Computed values

The reaction SnH4(g) → SnH3* + H* (dissociative adsorption) at two bonded surface atoms (bare Si and bare Si) on H-terminated Si(110) except at the reaction site (1.25 nm² simulation cell) was studied in transition-state theory on rev-vdW-DF2//r²SCAN+rVV10 (remark: r2SCAN+rVV10 missed its lab check on barriers), where its log10 of the reaction rate per free site in s⁻¹ from the gas at 1 Torr and 400 °C equals 4.5, its log10 of the reaction rate per free site in s⁻¹ from the gas at 1 Torr and 600 °C equals 4.0, its log10 of the reaction rate per free site in s⁻¹ from the gas at 1 Torr and 800 °C equals 3.7, its log10 of the reaction rate per free site in s⁻¹ from the gas at 1 Torr and 1000 °C equals 3.6, its log10[k(400 °C)/s⁻¹], starting from the adsorbed state equals 11.2 and its log10[k(600 °C)/s⁻¹], starting from the adsorbed state equals 11.4. The etch step (*O)3Si(CH3) + HF(g) → (*O)2SiF(CH3) + *OH (HF breaking the Si-O back bond) on a-SiO2 with 4.1 Si-CH3 groups/nm² (at the silicon atom originally bound to oxygen at 1.61, 1.64 and 1.66 Å and to carbon at 1.84 Å, with the 1.66 Å bond being cleaved, 1.45 nm² slab model) was studied in transition-state theory on HSE06-D3(BJ)//r²SCAN+rVV10 (remark: r2SCAN+rVV10 missed its lab check on barriers; may include the release of crowding strain; one patch of a glass that a learned potential made; one site of one small amorphous model), where its log10 of the reaction rate per free site in s⁻¹ from the gas phase at 1 Torr and 25 °C equals -12.6, its log10 of the reaction rate per free site in s⁻¹ from the gas phase at 1 Torr and 250 °C equals -6.1, its log10 of the reaction rate per free site in s⁻¹ from the gas phase at 1 Torr and 600 °C equals -2.5, its log base 10 of the per-second reaction rate constant of the adsorbed species at 25 °C equals -9.2, its log base 10 of the per-second reaction rate constant of the adsorbed species at 250 °C equals -0.2 and its log base 10 of the per-second reaction rate constant of the adsorbed species at 600 °C equals 4.6.